DFT results

the Mo_Te substitution with a neighbouring V_Te on the far side of free-standing 1L 2H-MoTe2 was studied in rev-vdW-DF2 (remark: not checked against measurements), where its formation energy when neutral (from bcc Mo and solid Te) equals 5.58 eV, its formation energy when neutral (Mo-rich) equals 5.04 eV and its formation energy when neutral (Te-rich) equals 6.11 eV.

the gas-phase reaction [CuCl]2 → 2 CuCl was studied in a collision-limit estimate on CCSD(T)//PBE0-D3(BJ) (remark: not checked against measurements), where its log10 of an upper bound on the high-pressure rate constant in s⁻¹ (200 °C) equals -7.9, its log10 of an upper bound on the high-pressure rate constant in s⁻¹ (300 °C) equals -3.6 and its log10 of an upper bound on the high-pressure rate constant in s⁻¹ (400 °C) equals -0.6.

Within DFT (PBEsol), adsorbed H* on the (111) facet of cubic Pt in Fm-3m (unreconstructed, with the A step (close-packed, with a square microfacet), on the vicinal (557) surface with terraces 13.6 Å wide, one H per 8.3 Å of step, with H at the step, in an hcp hollow, bonded to 1 Pt of the step's foot and 2 Pt of the terrace) (remark: not checked against measurements; on a coarse k-mesh; may be a saddle) is found to have an energy above its best site at the step of 0.26 eV.

Within LAK on r²SCAN geometries, an O atom (bonded to 3 In and 1 Zn at 2.07 to 2.34 Å) in amorphous oxide with a metal composition of In:Ga:Zn = 5:1:3 (defect-free quenched configuration #2) (remark: such values missed their lab check; a learned potential made the glass) is found to have a quadrupole coupling C_Q of ¹⁷O of 3.76 MHz.

the gas-phase addition Ta((CH3)3CN)(N(CH3)2)3 + CH3OH → Ta((CH3)3CNH)(N(CH3)2)3(CH3O) was studied in transition-state theory with Eckart tunneling on ωB97M-V//ωB97X-D3(BJ) (remark: not checked against measurements; may be far slower at low pressure), where its log10 of the rate constant in cm³ molecule⁻¹ s⁻¹ (100 °C, high-pressure limit) equals -15.3, its log10 of the rate constant in cm³ molecule⁻¹ s⁻¹ (200 °C, high-pressure limit) equals -15.1, its log10 of the rate constant in cm³ molecule⁻¹ s⁻¹ (300 °C, high-pressure limit) equals -15.0 and its log10 of the rate constant in cm³ molecule⁻¹ s⁻¹ (400 °C, high-pressure limit) equals -14.9.

Within LAK on r²SCAN geometries, an In atom (neighbours O at 2.04, 2.09, 2.17, 2.17 and 2.25 Å; nearest metal Ga at 3.14 Å; 4.07 Å from the defect) at interstitial H (charge 0; as H on metal; nearest metals Ga at 2.0 Å, Ga at 2.7 Å, Ga at 2.8 Å, Ga at 3.0 Å and Ga at 3.1 Å) in non-crystalline In-Ga oxide of metal composition In:Ga = 1:2 (remark: a learned potential made the glass; this form is never the stable one in HSE06) is found to have a net s spin on the atom (in its PAW sphere) of 0.002 electrons, a net p spin on the atom (in its PAW sphere) of 0.001 electrons and a net d spin on the atom (in its PAW sphere) of 0.001 electrons.

gaseous Sb(CF3) (name: (trifluoromethyl)antimony) was studied in ωB97M-V//ωB97X-D3(BJ), where its change in the cation's energy on relaxing from the neutral's geometry equals -0.20 eV and its change in the anion's energy on relaxing from the neutral's geometry equals -0.08 eV.

Within transition-state theory on rev-vdW-DF2//r²SCAN+rVV10, the ligand transfer F* + HCl → Cl* + HF, which hands Cl to the added Zr atom (originally bonded to 6 F) on β-ZrF4(100) with one ZrF4 adunit (A = 1.54 nm² per surface cell) (remark: r2SCAN+rVV10 missed its lab check on barriers; the products lie above the transition state; the saddle may be that of another motion) is found to have a log10 of the rate of crossing the barrier in s⁻¹ (from the gas at 1 Torr, per free site, 250 °C) of 4.7, a log10 of the rate of crossing the barrier in s⁻¹ (from the gas at 1 Torr, per free site, 350 °C) of 4.2, a log10 of the rate constant of crossing the barrier in s⁻¹ (from the adsorbed state, 150 °C) of 11.0, a log10 of the rate constant of crossing the barrier in s⁻¹ (from the adsorbed state, 250 °C) of 11.3 and a log10 of the rate constant of crossing the barrier in s⁻¹ (from the adsorbed state, 350 °C) of 11.5.

An O atom (bonded to 2 In and 1 Ga at 1.91 to 2.07 Å) in amorphous InGaZnO4 (defect-free, quenched sample 7) was studied in DFT (r2SCAN) (remark: such values missed their lab check; a learned potential made the glass), where its quadrupole coupling C_Q of ¹⁷O equals 3.98 MHz and its field-gradient asymmetry η equals 0.04.

Sb incorporated on the Si sublattice in sinoite (Si2N2O) (lowest-energy structure taken separately for each charge) was studied in DFT (r2SCAN) (remark: not checked against measurements), where its lowest principal value of the elastic dipole (positive if it expands the crystal) (charge -1, Fermi level at the valence band top) equals 2.8 eV, its middle principal value of the elastic dipole (positive if it expands the crystal) (charge -1, Fermi level at the valence band top) equals 14.5 eV and its highest principal value of the elastic dipole (positive if it expands the crystal) (charge -1, Fermi level at the valence band top) equals 27.4 eV.

Interstitial Cu in alpha-quartz SiO2 in P3221 (net spin 1 μB at charge 0 and 0 μB at charge -1, in a metastable form at charge -1) was studied in HSE06 + one-dimensional multiphonon theory (remark: one charge is never the lowest (negative U); such values missed their lab check badly, and real capture can be far faster), where its direct multiphonon capture cross-section at 300 K (electron capture at charge 0) equals 5.2e-14 cm², its direct multiphonon capture cross-section at 150 K (electron capture at charge 0) equals 5.8e-14 cm², its direct multiphonon capture cross-section at 450 K (electron capture at charge 0) equals 5e-14 cm², its direct multiphonon capture coefficient at 300 K (electron capture at charge 0) equals 8.7e-07 cm³/s and its activation energy of the capture cross-section near 300 K (electron capture at charge 0) equals 0.00 eV.

Within rev-vdW-DF2, CH2C(CH2)CO/Ru(0001) is found to have a net Bader charge on the adsorbate of -0.78 e, a work function change on adsorption (one adsorbate per 1.02 nm²) of -0.31 eV and a highest harmonic wavenumber of the adsorbate of 3104 cm-1.

SiF2I2(ads) → SiF2I(ads) + I(ads) on NiSi(111) with mixed Ni/Si termination was studied in harmonic transition-state theory on rev-vdW-DF2 (remark: this method missed its lab check on barriers), where its log10 of the forward rate constant in s⁻¹ (200 °C) equals 11.1, its log10 of the forward rate constant in s⁻¹ (300 °C) equals 11.5, its log10 of the forward rate constant in s⁻¹ (400 °C) equals 11.7, its log10 of the backward rate constant in s⁻¹ (300 °C, per site at unit coverages) equals -3.5 and its log10 of the reaction probability per collision from the gas (300 °C) equals -1.0.

a 6-atom Bi cluster on W(110) (lowest form found, unreacted with the surface) was studied in r²SCAN+rVV10 (remark: this method missed its lab check), where its binding energy per atom against isolated adatoms (positive if bound) equals -0.04 eV, its energy to detach one atom as an isolated adatom equals 0.16 eV, its binding energy per atom against free atoms (positive if bound) equals 4.40 eV and its energy to split into adsorbed clusters of 3 and 3 atoms equals 0.32 eV.

Within unimolecular rate theory on CCSD(T)//PBE0-D3(BJ), gaseous RuF5 (10 Pa in 100 Pa of N2) (remark: the same calculation in ωB97M-V missed its lab check on main-group rates; the vapour is mostly oligomers, which may decompose faster; faster routes may be missing) is found to have a log10 of an upper bound on the total one-step unimolecular decomposition rate by way of monomers in s⁻¹ (100 °C) of -21.5, a log10 of an upper bound on the total one-step unimolecular decomposition rate by way of monomers in s⁻¹ (200 °C) of -12.0, a log10 of an upper bound on the total one-step unimolecular decomposition rate by way of monomers in s⁻¹ (300 °C) of -6.2, a log10 of an upper bound on the total one-step unimolecular decomposition rate by way of monomers in s⁻¹ (400 °C) of -2.4 and a temperature at which an upper bound on the total one-step unimolecular decomposition rate by way of monomers reaches 0.01 s⁻¹ of 420 °C.

A surface In atom (bonded to 3 P; 0.7 Å below the surface's top heavy atom; one of 6 alike) of clean InP(110) surface was studied in PBEsol ΔSCF on r²SCAN+rVV10 geometries (remark: its calibration, in a metal, may not carry over), where its core-level In 3d5/2 binding energy (from the vacuum level, calibrated to one measured line) equals 449.40 eV.